## a free-standing (101) film of 5 cation layers cut from tetragonal (P42/nmc) Hf0.5Zr0.5O2, indexed on a 3.6 × 3.6 × 5.2 Å cell, Hf and Zr in alternate planes, with 4 × (O added as a peroxide) on each face per 45 Å² cell
one-shot HSE06 on r2SCAN+rVV10 orbitals and geometries results
remark: not checked against measurements; the bare film is only metastable; it may have no barrier to the lower form; only metastable
peroxide formation energy per added O, referenced to the clean slab and O$_{2}$ (negative = exothermic): 0.669 eV
ionization energy shift with respect to the bare film (referenced to the bulk band edge, average of both faces): 0.29 eV

## Pca2_1 ZrO$_{2}$ (010) slab in vacuum (6 cation layers), polar axis: c, adsorbed H$_{2}$O: 4 per face, cell area: 27 Å²
r2SCAN on r2SCAN+rVV10 geometries results
remark: the same calculation in r2SCAN+rVV10 missed its lab check; the bare film is only metastable
total-energy change on adsorption per H$_{2}$O added to the pristine slab (negative if stabilizing): -1.164 eV